Calculated properties

Task: estimate the r²SCAN molecular dynamics result for the recoil ejection of Al(NH2) from the surface of AlN(10-10), with one NH2 on each top Al and one H on each top N (kick along the outward normal to the group Al(NH2) as a whole, which has 3 Al-N bonds to the surface and whose Al lies 2.49 Å below the highest atom, 0.93 nm² cell at 0 K, one trajectory after a recoil of 17.25 eV).
Answer: force pulling the Al(NH₂) fragment back toward the surface at 62.3 fs 1.74 eV/Å, force pulling the Al(NH₂) fragment back toward the surface at 78.66 fs 0.13 eV/Å and force pulling the Al(NH₂) fragment back toward the surface at 94.94 fs -0.13 eV/Å